Calculated properties

Mg3RhPt2 in P-3m1 by r²SCAN → mean Bader atomic volume of magnesium 5.0 Å^3, mean Bader atomic volume of rhodium 22.9 Å^3, mean Bader atomic volume of platinum 26.3 Å^3